Calculated properties

formula	system	functional	remark	mean ΔE_rxn per molecule [eV]
bare TaN(100), cubic phase, distorted	full inhibitor layer of acetic acid (bound by AcOH → C2H3O2* + ½ H2), 5.2 molecules per nm² in a 1.54 nm² surface cell	optB88-vdW//r2SCAN+rVV10	r2SCAN+rVV10 missed its lab check on layers' densities and losses; its electronic state is in doubt; r2SCAN+rVV10's magnetism here may be an artefact	-3.24
clean TiN (100) facet	full inhibitor layer of phenol (bound by phenol → C6H5O* + ½ H2), 5.6 molecules per nm² in a 1.78 nm² surface cell	optB88-vdW//r2SCAN+rVV10	r2SCAN+rVV10 missed its lab check on layers' densities and losses; its electronic state is in doubt	-1.65
amorphous HfO₂ with 6.7 OH/nm²	full inhibitor layer of benzoic acid (bound by PhCOOH + OH* → C7H5O2* + H2O), 5.0 molecules per nm² in a 1.19 nm² surface cell	optB88-vdW//r2SCAN+rVV10	r2SCAN+rVV10 missed its lab check on layers' densities and losses; one patch of a glass that a learned potential made	-0.74